Calculated properties

CH3CH(ads) → CH3(ads) + CH(ads) on Mo5Si3(110) with Si termination; optB88-vdW//rev-vdW-DF2 (remark: the same calculation in rev-vdW-DF2 missed its lab check); E_a from the adsorbed reactant 1.69 eV
Si(100)-(2×1), with one OH and one H on each dimer, and every OH on the same side of the row, Hf atom (bonded to 4 Br, and to O of the surface) of intact adsorbed HfBr4, coverage 0.85 per nm²; r2SCAN ΔSCF on r2SCAN+rVV10 geometries (remark: not checked against measurements; less sure for a transition metal in a compound); Hf 4f7/2 initial-state shift vs. Hf bound to 4 Br in HfBr4(g) -0.66 eV
Mo(110) (clean surface), C atom (bonded to 3 H and C) of intact adsorbed acetic acid, surface coverage 0.89 nm⁻²; r2SCAN on r2SCAN+rVV10 geometries; ground-state Bader charge of C 0.08 e; final-state partial charge on C from Bader analysis, including the charge of the core hole -1.11 e; Bader electron gain ΔN of the adsorbate in response to core ionization (overestimates the transferred charge) 0.48
SrTiO3 (perovskite, 8 f.u. cell, 4 Ca in place of Sr), one quasi-random cell, (001) film clamped to the lattice of SrVO3, space group Pm, pseudocubic axes a ≤ b; PBEsol (remark: the same calculation in r2SCAN+rVV10 missed its lab check; the perovskite cell's tilts and polarity may come from its cation order; for one orientation of the dopants; the cell is polar, so this may be a frozen ferroelectric's response; r2SCAN+rVV10 missed a lab check of how strain shifts anatase's soft mode; omits the quantum motion that keeps real SrTiO3 non-polar); soft-mode frequency along the a axis 95 1/cm; wavenumber of the soft transverse optical phonon polarised along b 38 1/cm; soft-mode frequency ω_s in the c direction 110 1/cm; soft-mode fraction of the ionic dielectric tensor component ε_ion,aa 0.24; relative contribution of the soft mode to the lattice dielectric constant along b 0.11; ratio of the soft-mode dielectric strength to the ionic permittivity along c 0.18